Computed values

## Zr4SnPN2 (space group P-6m2)
HSE12s results
density of states within about 0.2 eV of the Fermi level: 0.279 states/eV per atom

## CaNbB<sub>4</sub>, thin film exposing the (11-20) face, roughly 8 Å in thickness, outermost Ca sites occupied by Ba
DFT-r2SCAN results
density of states within about 0.2 eV of the Fermi level: 0.364 states/eV per atom

## Hf<sub>4</sub>GaAsN<sub>2</sub> (space group P-6m2)
r2SCAN+SOC results
density of states within about 0.2 eV of the Fermi level: 0.304 states/eV per atom

## HfTiCu, thin film exposing the (110) face, with a thickness of about 11 Å
vdW-DF-cx results
density of states within about 0.2 eV of the Fermi level: 1.083 states/eV per atom

## MnPt<sub>2</sub>Al<sub>4</sub> (space group R-3m)
DFT-PBEsol results
density of states within about 0.2 eV of the Fermi level: 0.677 states/eV per atom
spin polarisation near the Fermi level: -75.43 %
largest spin moment on one atom: 1.967 μB

## PrTlTe<sub>2</sub> (space group R-3m)
DFT-PBEsol results
density of states within about 0.2 eV of the Fermi level: 1.727 states/eV per atom
mean Fermi velocity: 0.461 10⁵ m/s
spin polarisation near the Fermi level: 99.17 %
largest spin moment on one atom: 2.080 μB

## SrRh2Zn, (11-20) film, about 11 Å thick (on the ordered crystal's own axes), with Ru for the outermost Rh
DFT-r2SCAN results
density of states within about 0.2 eV of the Fermi level: 0.982 states/eV per atom

## La<sub>4</sub>CSe<sub>3</sub> (110) surface (space group P2/c), t<sub>film</sub> = 10.7 Å
r2SCAN+D3(BJ) results
density of states within about 0.2 eV of the Fermi level: 0.396 states/eV per atom

## La<sub>2</sub>Sc (10-10) surface (space group R32), t<sub>film</sub> = 3.6 Å
DFT-PBEsol results
density of states within about 0.2 eV of the Fermi level: 2.279 states/eV per atom

## Nb4W5Mo (space group P4/mmm), (101) surface, 12.5 Å film
DFT-r2SCAN results
density of states within about 0.2 eV of the Fermi level: 0.771 states/eV per atom

## B19 VPt (001) surface, t<sub>film</sub> = 19.0 Å
BEEF-vdW results
density of states within about 0.2 eV of the Fermi level: 1.143 states/eV per atom

## Ti<sub>5</sub>WZn<sub>2</sub> (100) surface (space group I4/mmm), t<sub>film</sub> = 6.8 Å
BEEF-vdW results
density of states within about 0.2 eV of the Fermi level: 1.579 states/eV per atom

## RuO2 (space group P42/mnm), (100) surface, 6.7 Å film
DFT-PBEsol results
density of states within about 0.2 eV of the Fermi level: 0.687 states/eV per atom

## TlSe-type InGaSe2 (space group I4/mcm), (100) surface, 12.1 Å film
r2SCAN+D3(BJ)-ATM results
density of states within about 0.2 eV of the Fermi level: 0.154 states/eV per atom

## CaYPt<sub>2</sub>, thin film exposing the (110) face, around 10 Å in thickness, indices relative to the ordered structure's axes, outermost Ca exchanged for Cd
DFT-HSE06 results
remark: doubtful
density of states within about 0.2 eV of the Fermi level: 0.394 states/eV per atom

## Sc<sub>2</sub>CoSiGe (010) surface (space group C2/m), t<sub>film</sub> = 7.9 Å
DFT-PBEsol results
density of states within about 0.2 eV of the Fermi level: 0.966 states/eV per atom